{"formula": "low-density non-crystalline InGaZnO4 (mass density 4.75 g/cm³)", "case": "nearest metal to an H on metal at an O vacancy holding one H (charge -1; with two electrons trapped on metals)", "xc": "r2SCAN ΔSCF", "remark": "not checked against measurements; a learned potential made the glass; without the cell's charged background, about 0.2 eV higher per unit of positive charge; most sites may ionize in a larger cell; some sites include a lasting rearrangement of the glass; most sites are probably less stable than at charge +1", "core-level Ga 2p binding-energy shift (relative to its element's mean in the defect-free film, mean over 17 sites where that is Ga) [eV]": -0.11, "core-level Ga 2p binding-energy shift (relative to its element's mean in the defect-free film, lowest of 17 sites where that is Ga) [eV]": -0.57, "core-level Ga 2p binding-energy shift (relative to its element's mean in the defect-free film, highest of 17 sites where that is Ga) [eV]": 0.61}
{"formula": "uncoated W2N(001) in the tetragonal β-Mo2N structure type", "case": "ordered monolayer of the thiol C8H18S (R-SH → RS* + ½ H2, R = octyl), grafting density 3.64 molecules/nm², 2 per simulation cell", "xc": "rev-vdW-DF2", "number of gauche bonds in the tails [per cell]": 0, "mean number of bonds to the surface [per molecule]": 2, "mean bond length from the molecule's S to the surface's W [Å]": 2.54}
{"formula": "bulk ZnTe (F-43m) in which 3.12% of the tellurium sites are occupied by nitrogen (impurity density 5.6×10²⁰ cm⁻³)", "case": "periodically repeated neutral impurity, at the pure host's r2SCAN+rVV10 lattice constants, SOC not included", "xc": "LAK on r2SCAN geometries", "remark": "not checked against measurements", "Fermi level below the valence band edge (undoped host with as many holes in jellium) [eV]": 0.161}
{"formula": "interstitial O near the interfaces of ZrO2 over SiO2 on Si(001)", "case": "depth 0.9 Å in a-SiO2 from interface 1, top Si(001) face/SiO2, binds to 2 Si in charge state +1 and to 2 Si in charge state -2", "xc": "HSE", "remark": "one site in one model; its rebonding leaves an atom further out short of a bond; the defect moves or rebonds away from this site", "net spin moment (charge state -1) [μB]": 1, "length of the O atom's shortest bond, to Si (charge state -1) [Å]": 1.613, "intrinsic atomic orbital (IAO) charge of the O atom (charge state -1) [e]": -0.92, "largest Hirshfeld spin of one atom, on Si (charge state -1) [μB]": 0.42}
{"formula": "initially bare GaAs(110), after adsorbing 2.2 O per nm²", "case": "removal of one surface atom as GaO(g), 1.35 nm² cell", "xc": "RPBE//r2SCAN+rVV10", "remark": "not checked against measurements; a rebuilt layer, which a real surface needn't reach; an upper bound", "removal energy (at the easiest site found, with any ligands taken from the surface) [eV]": 5.18}
{"formula": "HfC", "sg": "Fm-3m, no. 225", "case": "stretched along [111], otherwise unconstrained", "xc": "r²SCAN", "remark": "past the first instability in r2SCAN", "transverse strain (perpendicular to the load and to [1-10], at 32.5% tensile strain) [%]": -4.0, "transverse strain (perpendicular to the load and to [1-10], at 35% tensile strain) [%]": -4.3, "transverse strain (perpendicular to the load and to [1-10], at 37.5% tensile strain) [%]": -4.7, "transverse strain (perpendicular to the load and to [1-10], at 40% tensile strain) [%]": -5.1}
{"formula": "Ni substituted for W at the (211) twin boundary of C11b-type WSi2", "case": "one solute per 0.85 nm² of boundary area", "xc": "r²SCAN", "remark": "not checked against measurements", "Rice-Wang change in the work of separation per solute atom (negative if embrittling) (solute at its most stable site on either fracture surface) [eV]": -1.83, "change in the work of separation per area (solute at its most stable site on either fracture surface) [J/m²]": -0.34, "free-surface segregation energy from a substitutional site in bulk WSi2 (negative if bound) (solute at its most stable site on either fracture surface) [eV]": -2.70}
{"formula": "bare (0001) face of beta-Si3N4", "case": "C atom (in CH3; bonded to 3 H, and to Si of the surface) of the adsorbed product of the step AlMe2(OiPr) → AlMe(OiPr)* + Me*, adsorbate coverage of 0.67 per nm²", "xc": "r2SCAN on r2SCAN+rVV10 geometries", "remark": "the surface is metastable, as it has a lower form; the product may have lower forms", "Bader charge of C (ground state) [e]": -0.79, "Bader charge of C (with the core hole, counting its charge) [e]": -1.44, "adsorbate's gain of Bader electrons with the core hole (which overstates the charge transfer)": 0.24}
{"formula": "cleavage of the Si–Si bond in the Si cluster model SiH(SiH3)2-SiH3 by HF in water", "case": "1 further explicit water, etchant at 1 mol/L, associative path", "xc": "DLPNO-CCSD(T)/CBS//B3LYP-D4 plus ωB97M-V/SMD solvation", "remark": "this method missed its lab check; the change with temperature is unreliable", "log10 of the Eyring rate per bond in s⁻¹ (80 °C, 1 mol/L of etchant)": -14.7}
{"formula": "Al", "sg": "Fm-3m, no. 225", "case": "S–vacancy complex, vacancy creation plus S insertion beside 9 Al, H2S dissociating to supply S and give off H2", "xc": "PBEsol on rescaled r2SCAN geometries", "remark": "not checked against measurements", "solution energy (without zero-point energy) [eV]": 0.60, "solution energy (with zero-point energy from r2SCAN) [eV]": 0.49}
{"formula": "HfO2", "sg": "Pca2_1, no. 29", "case": "W(Hf) defect, charge 0, spin 1, about C1 symmetry, nucleus: Hf with 7 O at 2.03 to 2.25 Å, 3.48 Å from the atom with the most spin", "xc": "DD-PBE0 on HSE06 geometries", "remark": "the electron may be partly the host's own", "net spin on the atom (in its Voronoi cell) [electrons]": 0.004}
{"formula": "reaction Rh(acac)(cod)* → Rh(CH3C(O)CHC(CH2)O)(cod)* + H* on Rh(211)", "case": "acac: acetylacetonate, cod: 1,5-cyclooctadiene", "xc": "rev-vdW-DF2", "net Bader charge on the adsorbate in the transition state [e]": -0.50, "zero-point correction to the forward barrier [eV]": -0.14}